According to PBEsol, Y6NiPdAg4 [C2/m] has an electronic DOS in a window of about ±0.4 eV centered on the Fermi energy of 0.724 states/eV per atom, an isotropic shear modulus μ (Hill approximation) of 31.88 GPa, an aggregate Young's modulus Y (VRH) of 84.71 GPa, a highest Γ-point phonon frequency of the simulation cell of 173.5 cm-1, a mixing energy relative to Y3PdAg2 and Y3NiAg2 in the P-3m1 structure of -1.003 meV per atom and a Poisson's ratio (Voigt–Reuss–Hill average) of 0.329.
According to LDA+SOC, Ca3FeCu2O6 [C2/m] has an electronic DOS in a window of about ±0.4 eV centered on the Fermi energy of 0.314 states/eV per atom, a largest single-site spin moment (m_max) of 2.570 μB and a maximum absolute local orbital moment of 0.072 μB.
At the TM level, Al3InNPAs2 [Amm2] shows an electronic DOS in a window of about ±0.4 eV centered on the Fermi energy of 0.158 states/eV per atom.
According to PBEsol, Ba3Ti2S6 [I4/mmm] (+0.5% biaxial strain in the (001) plane) has an electronic DOS in a window of about ±0.4 eV centered on the Fermi energy of 0.626 states/eV per atom, a spin polarization near the Fermi level of 10.83 %, a largest single-site spin moment (m_max) of 0.125 μB, a strain energy of 0.524 meV per atom and a mean biaxial stress (tension positive) of 0.731 GPa.